Calculated properties

Formula  Space group  System  Method  Surface energy [J/m2]
orthorhombic BaNi2P4 (barium nickel phosphide)  Cccm  (101)-oriented surface, treated as non-magnetic  r2SCAN  0.66
LiMgZn12AlGeF32  P1  (010) surface  r2SCAN+rVV10  0.60
orthorhombic SnGe3O8(010) surface  Cmmm  -  r2SCAN  1.18
Ni6In2O9  R-3  (2-1-13) surface  r2SCAN+U  1.26
tetragonal intermetallic Ti3NbTc4(211) surface  I4/mmm  -  r2SCAN  3.02
Pd4Hg5Sb  Cmmm  (110) surface  r2SCAN  0.58
orthorhombic intermetallic HfAl2(310) surface  Cmmm  -  r2SCAN  1.93
orthorhombic Ti5Ge4 (titanium germanide)  Pnma  (101)-oriented surface  PBEsol  1.85
orthorhombic Zr3O3N2(110) surface  Cmcm  -  r2SCAN  1.10
cubic intermetallic ZnAl3(210) surface  Pm-3m  -  r2SCAN  1.01
monoclinic Sn2MnS2Cl2(31-1) surface  C2/m  -  r2SCAN+rVV10  0.29
monoclinic La3IrO6 (lanthanum iridium oxide)  P2_1/c  (010)-oriented surface  r2SCAN  1.08